interfacial Cr in the Ru(0001)/Ti-TiN(111) coincidence interface (Ti-terminated TiN), lowest-energy site, one solute atom per 1.01 nm², 16:13 surface unit cell match, twist angle 13.9°, TiN strain 0.3% and 0.3% by r2SCAN meta-GGA (remark: an idealized interface, with no sites tried inside the TiN) => r_min(Cr–Ru) measured from the solute 2.55 Å, Bader partial charge of the Cr impurity atom 0.87 e, magnetic moment of the Cr solute (Hirshfeld) 1.96 Bohr magnetons, V_Voronoi of the Cr solute 13.1 Å³